Simulation summary

[scalar-relativistic r2SCAN] two-atom system of uncharged Ca and Sb in free space, lowest electronic state found, positive when Sb carries the partial positive charge: permanent dipole moment (PDM) at R = 0.6 Å = -3.37 D, permanent dipole moment (PDM) at R = 0.7 Å = -1.75 D, permanent dipole moment (PDM) at R = 0.8 Å = -2.69 D, permanent dipole moment (PDM) at R = 0.9 Å = -3.10 D, permanent dipole moment (PDM) at R = 1 Å = -5.52 D, permanent dipole moment (PDM) at R = 1.1 Å = -5.83 D
[ωB97X-D3(BJ)] gaseous SiF(NH2)3: molecular dipole moment = 2.21 D
[scalar-relativistic r2SCAN] two-atom system of uncharged Ar and Cs in free space, lowest electronic state found, positive when Cs carries the partial positive charge: permanent dipole moment (PDM) at R = 1.2 Å = 0.61 D, permanent dipole moment (PDM) at R = 1.3 Å = 0.55 D, permanent dipole moment (PDM) at R = 1.4 Å = -0.56 D, permanent dipole moment (PDM) at R = 1.5 Å = -1.99 D, permanent dipole moment (PDM) at R = 1.6 Å = -1.61 D, permanent dipole moment (PDM) at R = 1.8 Å = -0.49 D
[scalar-relativistic r2SCAN] two-atom system of uncharged Y and Bi in free space, lowest electronic state found, positive when Bi carries the partial positive charge: permanent dipole moment (PDM) at R = 0.8 Å = -4.14 D, permanent dipole moment (PDM) at R = 0.9 Å = -4.13 D, permanent dipole moment (PDM) at R = 1 Å = -4.44 D, permanent dipole moment (PDM) at R = 1.1 Å = -4.79 D, permanent dipole moment (PDM) at R = 1.2 Å = -4.96 D, permanent dipole moment (PDM) at R = 1.3 Å = -4.86 D
[ωB97M-V without VV10//ωB97X-D3(BJ)] gaseous TaCl4(acac), name: (acetylacetonato)tetrachlorotantalum: molecular dipole moment = 6.94 D
[PBE0-D3(BJ)] gaseous ZrF4(OMe2): μ = 5.19 D, E(HOMO) = -9.21 eV, calculated energy difference between the LUMO and the HOMO = 8.59 eV, zero-point correction = 237.5 kJ mol⁻¹, standard molar entropy S°_m(298 K) = 446 J/(mol K), wavenumber of the strongest IR-active mode in the harmonic approximation = 648 cm^-1
[PBE0-D3(BJ)] gaseous CrO2Et2: μ = 3.30 D, E(HOMO) = -8.21 eV, calculated energy difference between the LUMO and the HOMO = 5.07 eV, zero-point correction = 357.7 kJ mol⁻¹, standard molar entropy S°_m(298 K) = 401 J/(mol K), wavenumber of the strongest IR-active mode in the harmonic approximation = 1129 cm^-1
[ωB97M-V without VV10//ωB97X-D3(BJ)] gaseous SiHFBrI, name: bromofluoroiodosilane: molecular dipole moment = 0.97 D
[PBE0-D3(BJ)] gaseous Ru(PhEt)(C4H6), C4H6: butadiene, PhEt: ethylbenzene: μ = 2.20 D, E(HOMO) = -5.36 eV, calculated energy difference between the LUMO and the HOMO = 5.12 eV, zero-point correction = 649.6 kJ mol⁻¹, standard molar entropy S°_m(298 K) = 456 J/(mol K), wavenumber of the strongest IR-active mode in the harmonic approximation = 3124 cm^-1
[PBE0-D3(BJ)] gaseous Ti(tBu)(NMe2)3: μ = 1.60 D, E(HOMO) = -5.75 eV, calculated energy difference between the LUMO and the HOMO = 5.29 eV, zero-point correction = 958.3 kJ mol⁻¹, standard molar entropy S°_m(298 K) = 622 J/(mol K), wavenumber of the strongest IR-active mode in the harmonic approximation = 2971 cm^-1
[ωB97M-V without VV10//ωB97X-D3(BJ)] gaseous SnCl2(NH3), name: amminedichlorotin: molecular dipole moment = 5.47 D
[scalar-relativistic r2SCAN] an isolated pair of neutral Si and Sb atoms, lowest electronic state found, positive if the Sb end is positive: permanent dipole moment (PDM) at R = 2.2 Å = -0.23 D